{"compound": "In5Ga3Te4Se4", "space_group": "Cm", "method": "DFT (LDA)", "remark": "doubtful: the gap is so narrow that the bands may be inverted", "hole effective mass (harmonic mean over directions) [m0]": 0.262}
{"compound": "(010) TaCo surface", "space_group": "Cmcm", "system": "4.1 Å thick film", "method": "DFT-HSE06", "WF [eV]": 3.69}